## Hf<sub>3</sub>ZrAl<sub>2</sub> (Fmm2)
r²SCAN results
unscreened free-electron (Drude) plasma energy: 3.65 eV
minimum Drude plasma frequency over polarization directions: 3.04 eV
lowest bulk plasmon energy: 16.62 eV
solar absorptance α<sub>s</sub> (opaque): 45 %
visible light transmission (VLT) through a 10 nm film: 24 %
width of the energy range where the principal components of Re ε differ in sign: 0.00 eV

## ScMgCu<sub>4</sub>Al<sub>2</sub> (P4/mmm)
r²SCAN results
unscreened free-electron (Drude) plasma energy: 5.01 eV
minimum Drude plasma frequency over polarization directions: 4.47 eV
lowest bulk plasmon energy: 14.63 eV
plasmonic figure of merit −ε′/ε″ at 633 nm: 0.30
solar absorptance α<sub>s</sub> (opaque): 36 %
visible light transmission (VLT) through a 10 nm film: 24 %

## Y<sub>2</sub>Ru<sub>2</sub>Si<sub>2</sub>C (C2/m)
r²SCAN results
unscreened free-electron (Drude) plasma energy: 2.83 eV
minimum Drude plasma frequency over polarization directions: 2.51 eV
lowest bulk plasmon energy: 17.39 eV
solar absorptance α<sub>s</sub> (opaque): 51 %
visible light transmission (VLT) through a 10 nm film: 28 %
width of the energy range where the principal components of Re ε differ in sign: 0.00 eV

## Ca<sub>2</sub>Au<sub>3</sub>InGe<sub>4</sub> (P-4m2)
r²SCAN results
unscreened free-electron (Drude) plasma energy: 4.23 eV
minimum Drude plasma frequency over polarization directions: 2.88 eV
lowest bulk plasmon energy: 13.51 eV
solar absorptance α<sub>s</sub> (opaque): 43 %
visible light transmission (VLT) through a 10 nm film: 24 %
width of the energy range where the principal components of Re ε differ in sign: 0.00 eV

## W<sub>3</sub>Rh<sub>5</sub> (Amm2)
r²SCAN results
unscreened free-electron (Drude) plasma energy: 4.20 eV
minimum Drude plasma frequency over polarization directions: 3.88 eV
lowest bulk plasmon energy: 10.45 eV
solar absorptance α<sub>s</sub> (opaque): 35 %
visible light transmission (VLT) through a 10 nm film: 11 %
width of the energy range where the principal components of Re ε differ in sign: 0.00 eV

## Sr2MgRhZn6 (R-3m)
r²SCAN results
unscreened free-electron (Drude) plasma energy: 2.72 eV
minimum Drude plasma frequency over polarization directions: 2.15 eV
lowest bulk plasmon energy: 11.23 eV
plasmonic figure of merit −ε′/ε″ at 633 nm: 1.2
solar absorptance α<sub>s</sub> (opaque): 31 %
visible light transmission (VLT) through a 10 nm film: 43 %

## ZrAg5 (C2/m)
r²SCAN results
unscreened free-electron (Drude) plasma energy: 5.03 eV
minimum Drude plasma frequency over polarization directions: 3.92 eV
lowest bulk plasmon energy: 9.37 eV
plasmonic figure of merit −ε′/ε″ at 633 nm: 0.47
solar absorptance α<sub>s</sub> (opaque): 35 %
visible light transmission (VLT) through a 10 nm film: 28 %

## Sc<sub>3</sub>Sn (I4/mmm)
r²SCAN results
unscreened free-electron (Drude) plasma energy: 2.60 eV
minimum Drude plasma frequency over polarization directions: 2.47 eV
lowest bulk plasmon energy: 14.03 eV
solar absorptance α<sub>s</sub> (opaque): 48 %
visible light transmission (VLT) through a 10 nm film: 25 %
width of the energy range where the principal components of Re ε differ in sign: 0.00 eV

## TiCuSiAs (P4/nmm)
r²SCAN results
unscreened free-electron (Drude) plasma energy: 3.15 eV
minimum Drude plasma frequency over polarization directions: 2.11 eV
lowest bulk plasmon energy: 18.90 eV
solar absorptance α<sub>s</sub> (opaque): 47 %
visible light transmission (VLT) through a 10 nm film: 24 %
width of the energy range where the principal components of Re ε differ in sign: 0.00 eV

## CaMgCu (P2<sub>1</sub>/c)
r²SCAN results
unscreened free-electron (Drude) plasma energy: 4.14 eV
minimum Drude plasma frequency over polarization directions: 3.65 eV
lowest bulk plasmon energy: 10.08 eV
plasmonic figure of merit −ε′/ε″ at 633 nm: 1.8
solar absorptance α<sub>s</sub> (opaque): 21 %
visible light transmission (VLT) through a 10 nm film: 43 %

## Ba<sub>2</sub>Pt<sub>4</sub>AgAs<sub>3</sub> (P-4m2)
r²SCAN results
unscreened free-electron (Drude) plasma energy: 3.98 eV
minimum Drude plasma frequency over polarization directions: 3.26 eV
lowest bulk plasmon energy: 12.48 eV
solar absorptance α<sub>s</sub> (opaque): 50 %
visible light transmission (VLT) through a 10 nm film: 31 %
width of the energy range where the principal components of Re ε differ in sign: 0.00 eV

## Zr2S3 (R-3)
r²SCAN results
unscreened free-electron (Drude) plasma energy: 2.90 eV
minimum Drude plasma frequency over polarization directions: 1.47 eV
lowest bulk plasmon energy: 19.76 eV
plasmonic figure of merit −ε′/ε″ at 633 nm: 0.22
solar absorptance α<sub>s</sub> (opaque): 59 %
visible light transmission (VLT) through a 10 nm film: 71 %

## Ti2Pd3In2 (R-3m)
r²SCAN results
unscreened free-electron (Drude) plasma energy: 2.37 eV
minimum Drude plasma frequency over polarization directions: 2.00 eV
lowest bulk plasmon energy: 11.42 eV
solar absorptance α<sub>s</sub> (opaque): 45 %
visible light transmission (VLT) through a 10 nm film: 25 %
width of the energy range where the principal components of Re ε differ in sign: 0.00 eV

## Sr<sub>2</sub>AgZn<sub>3</sub> (Cm)
r²SCAN results
unscreened free-electron (Drude) plasma energy: 3.58 eV
minimum Drude plasma frequency over polarization directions: 3.18 eV
lowest bulk plasmon energy: 10.47 eV
plasmonic figure of merit −ε′/ε″ at 633 nm: 0.51
solar absorptance α<sub>s</sub> (opaque): 34 %
visible light transmission (VLT) through a 10 nm film: 28 %

## Ni<sub>5</sub>SnTe<sub>2</sub> (I4/mmm)
r²SCAN+rVV10 results
unscreened free-electron (Drude) plasma energy: 3.14 eV
minimum Drude plasma frequency over polarization directions: 0.99 eV
lowest bulk plasmon energy: 17.19 eV
plasmonic figure of merit −ε′/ε″ at 633 nm: 0.49
solar absorptance α<sub>s</sub> (opaque): 40 %
visible light transmission (VLT) through a 10 nm film: 30 %

## LaAgBi<sub>2</sub> (P4/nmm)
r²SCAN+rVV10 results
unscreened free-electron (Drude) plasma energy: 4.49 eV
minimum Drude plasma frequency over polarization directions: 1.69 eV
lowest bulk plasmon energy: 12.10 eV
solar absorptance α<sub>s</sub> (opaque): 45 %
visible light transmission (VLT) through a 10 nm film: 21 %
width of the energy range where the principal components of Re ε differ in sign: 0.57 eV